Calculated properties

Task: estimate the PBE0-D3(BJ)//ωB97X-D3(BJ) result for the gas-phase oxidative addition Pt(CH3)2 + N2H4 → Pt(CH3)2(NH2)2 (remark: the same calculation in ωB97M-V missed its lab check on activation energies; spin-contaminated).
Answer: TS enthalpy at 298 K relative to separated reactants (singlet pathway, step 2 of 2) 49.6 kJ mol⁻¹

Task: estimate the LAK on r²SCAN geometries result for an In atom (bonded to 6 O; 3.85 Å from the defect) at interstitial H (charge +1; as a hydroxyl; nearest metals Zn at 2.4 Å, Zn at 2.4 Å, Zn at 2.4 Å, In at 2.5 Å and In at 2.7 Å) in indium zinc oxide (amorphous, 1 In per 3 Zn) (remark: such values missed their lab check, which had only other elements; a learned potential made the glass).
Answer: nuclear quadrupole interaction constant C_Q(¹¹⁵In) -139 MHz